Formula; Case; Method; Remark; Initial-state part of the Cl 2p3/2 shift (relative to Cl bonded to Mo in gaseous MoO2Cl2) [eV]
AlN(0001) with three OH and one H2O per four outermost Al atoms, one on each; "Cl atom (bonded to Mo; one of 2 alike) of intact adsorbed MoO2Cl2, adsorption density 1.00 nm⁻²"; r2SCAN ΔSCF on r2SCAN+rVV10 geometries; "not checked against measurements; the slab has an unscreened polarization field; the surface is metastable, as it has a lower form"; -1.48